Q: What does r2SCAN give for VZnNaO4 (space group I-4)?
A: The formation energy from the elements is -2.23 eV atom⁻¹.

Task: estimate the r2SCAN result for CaCu2Si2 (space group I4/mmm).
Answer: formation energy from the elements -0.44 eV atom⁻¹

Task: estimate the r2SCAN result for VCsB2O6 (space group Cc).
Answer: formation energy from the elements -2.55 eV atom⁻¹

Task: estimate the HSE06 result for ZnWN2 (space group P63mc).
Answer: formation energy from the elements -0.31 eV atom⁻¹

Q: What does r2SCAN give for Li2PdAu (space group I4/mmm)?
A: The formation energy from the elements is -0.51 eV atom⁻¹.

Q: What does r2SCAN give for Nb3Ta2 (space group Fmmm)?
A: The formation energy from the elements is 0.00 eV atom⁻¹.

Task: estimate the r²SCAN+rVV10 result for LaCs3Cl6 (space group Fm-3m).
Answer: formation energy from the elements -2.46 eV atom⁻¹

Task: estimate the r²SCAN+rVV10 result for ScICl4 (space group C2/m).
Answer: formation energy from the elements -1.70 eV atom⁻¹